DFT results

B2 ScRu [Pm-3m] | PET-OMAD-S (machine-learned potential) | Hill-averaged shear modulus GH 48.80 GPa | Young's modulus E in the Hill approximation 131.3 GPa | C11 227.2 GPa | C12 98.07 GPa | C44 40.43 GPa | ν (Hill average) 0.345 [experimental value: Young's modulus 155 GPa (B2)]
Mn2FeZn [P4/mmm, #123] | MACE-MPA-0 (machine-learned potential) | Hill-averaged shear modulus GH 51.04 GPa | Young's modulus E in the Hill approximation 134.2 GPa | C11 232.4 GPa | C12 32.37 GPa | C13 112.9 GPa | C33 122.2 GPa
Nb4AlSiN2 [P-6m2, #187] | PET-MAD-S 1.6 (machine-learned potential) | Hill-averaged shear modulus GH 103.4 GPa | Young's modulus E in the Hill approximation 264.1 GPa | C11 302.1 GPa | C12 124.1 GPa | C13 156.7 GPa | C33 307.2 GPa
CsRbIn2O2 [Cm, #8] | MACE-MPA-0 (machine-learned potential) | Hill-averaged shear modulus GH 11.07 GPa | Young's modulus E in the Hill approximation 28.09 GPa | ν (Hill average) 0.269 | vL (polycrystal) 2.753 km/s | transverse sound velocity vt of the polycrystalline aggregate 1.548 km/s | Debye temperature from elastic wave velocities 167.4 K
TaWSi2As2 [P4mm, #99] | PET-OMAD-S (machine-learned potential) | Hill-averaged shear modulus GH 87.70 GPa | Young's modulus E in the Hill approximation 223.9 GPa | C11 227.8 GPa | C12 134.4 GPa | C13 118.7 GPa | C33 315.6 GPa
Pb2CdSn2S5 [R-3m, #166] | PBEsol | Hill-averaged shear modulus GH 26.02 GPa | Young's modulus E in the Hill approximation 68.79 GPa | C11 96.39 GPa | C12 47.81 GPa | C13 50.49 GPa | C33 88.71 GPa
half-Heusler TiRhSb | LDA | Hill-averaged shear modulus GH 61.65 GPa | Young's modulus E in the Hill approximation 164.7 GPa | C11 239.8 GPa | C12 130.2 GPa | C44 66.72 GPa
Co3Pt [Pm-3m, #221] | EAM (force field) | Hill-averaged shear modulus GH 54.65 GPa | Young's modulus E in the Hill approximation 149.8 GPa | C11 229.1 GPa | C12 175.4 GPa | C44 87.62 GPa | ν (Hill average) 0.371
Sr2HfSnO6 [C2/m, #12] | MACE-MPA-0 (machine-learned potential) | Hill-averaged shear modulus GH 80.97 GPa | Young's modulus E in the Hill approximation 205.8 GPa | ν (Hill average) 0.271 | vL (polycrystal) 6.134 km/s | transverse sound velocity vt of the polycrystalline aggregate 3.437 km/s | Debye temperature from elastic wave velocities 475.1 K
Sr6S5Se [C2/m, #12] | MACE-MPA-0 (machine-learned potential) | Hill-averaged shear modulus GH 31.53 GPa | Young's modulus E in the Hill approximation 77.11 GPa | ν (Hill average) 0.223 | vL (polycrystal) 4.871 km/s | transverse sound velocity vt of the polycrystalline aggregate 2.909 km/s | Debye temperature from elastic wave velocities 314.1 K
Sr3AlPO3 [P6_3/mmc, #194] | PBEsol | Hill-averaged shear modulus GH 27.57 GPa | Young's modulus E in the Hill approximation 69.32 GPa | C11 109.2 GPa | C12 33.84 GPa | C13 17.38 GPa
AuCu3 [Pmmm] | EAM (force field) | Hill-averaged shear modulus GH 25.96 GPa | Young's modulus E in the Hill approximation 72.61 GPa | ν (Hill average) 0.398 | vL (polycrystal) 3.564 km/s | transverse sound velocity vt of the polycrystalline aggregate 1.464 km/s | Debye temperature from elastic wave velocities 208.3 K [experimental value: AuCu3 (Pm-3m): Debye temperature 284 K; AuCu3 (fcc, Fm-3m): Young's modulus 114.74 GPa (polycrystal)]
Na2In3Br5 [C2/m, #12] | MACE-MPA-0 (machine-learned potential) | Hill-averaged shear modulus GH 6.77 GPa | Young's modulus E in the Hill approximation 17.67 GPa | ν (Hill average) 0.306 | vL (polycrystal) 2.515 km/s | transverse sound velocity vt of the polycrystalline aggregate 1.330 km/s | Debye temperature from elastic wave velocities 136.2 K
ZnPtAl5 [P4/mmm, #123] | MACE-MPA-0 (machine-learned potential) | Hill-averaged shear modulus GH 17.35 GPa | Young's modulus E in the Hill approximation 48.99 GPa | C11 129.8 GPa | C12 71.39 GPa | C13 76.36 GPa | C33 129.6 GPa
HgZn4Se4Te [Imm2, #44] | Stillinger-Weber (force field) | Hill-averaged shear modulus GH 27.38 GPa | Young's modulus E in the Hill approximation 72.31 GPa | ν (Hill average) 0.320 | vL (polycrystal) 4.147 km/s | transverse sound velocity vt of the polycrystalline aggregate 2.132 km/s | Debye temperature from elastic wave velocities 243.2 K
Sn2W2S3Se5 [Pm, #6] | rVV10 | Hill-averaged shear modulus GH 21.35 GPa | Young's modulus E in the Hill approximation 53.86 GPa | highest Gamma-point phonon wavenumber of the calculated cell 298.2 cm^-1 | ν (Hill average) 0.262
ZrVInC [P-3m1, #164] | PET-OMAD-S (machine-learned potential) | Hill-averaged shear modulus GH 77.18 GPa | Young's modulus E in the Hill approximation 192.2 GPa | C11 229.8 GPa | C12 73.30 GPa | C13 75.89 GPa | C33 222.7 GPa
CuIn4AlTe8 [P-42m, #111] | PET-OMat-S (machine-learned potential) | Hill-averaged shear modulus GH 13.36 GPa | Young's modulus E in the Hill approximation 33.57 GPa | C11 34.16 GPa | C12 16.17 GPa | C13 18.15 GPa | C33 33.41 GPa
TaCo2Al [P4/mmm, #123] | PET-OMAD-S (machine-learned potential) | Hill-averaged shear modulus GH 86.55 GPa | Young's modulus E in the Hill approximation 226.9 GPa | C11 312.6 GPa | C12 132.1 GPa | C13 156.5 GPa | C33 284.6 GPa
TiNb2Sb [Ama2, #40] | PET-OMat-S (machine-learned potential) | Hill-averaged shear modulus GH 53.96 GPa | Young's modulus E in the Hill approximation 143.4 GPa | ν (Hill average) 0.329 | vL (polycrystal) 5.149 km/s | transverse sound velocity vt of the polycrystalline aggregate 2.598 km/s | Debye temperature from elastic wave velocities 328.2 K
SrPt3In2 [P6/mmm] | PET-MAD-S 1.6 (machine-learned potential) | Hill-averaged shear modulus GH 52.31 GPa | Young's modulus E in the Hill approximation 135.7 GPa | C11 161.2 GPa | C12 62.35 GPa | C13 85.48 GPa | C33 241.4 GPa
InAl4SbP4 [Cm, #8] | SevenNet-l3i5 (machine-learned potential) | Hill-averaged shear modulus GH 34.24 GPa | Young's modulus E in the Hill approximation 87.36 GPa | highest Gamma-point phonon wavenumber of the calculated cell 404.9 cm^-1 | energy relative to the composition-weighted average of InAl4Sb5 and InAl4P5 in their Cm forms 33.27 meV per atom | ν (Hill average) 0.276 | HV (empirical estimate) 5.170 GPa
LiAuP2 [Cm, #8] | PBEsol | Hill-averaged shear modulus GH 20.49 GPa | Young's modulus E in the Hill approximation 51.70 GPa | ν (Hill average) 0.262 | vL (polycrystal) 3.226 km/s | transverse sound velocity vt of the polycrystalline aggregate 1.833 km/s | Debye temperature from elastic wave velocities 231.1 K
PbGe2Br6 [C2/m, #12] | rVV10 | Hill-averaged shear modulus GH 8.04 GPa | Young's modulus E in the Hill approximation 21.22 GPa | ν (Hill average) 0.320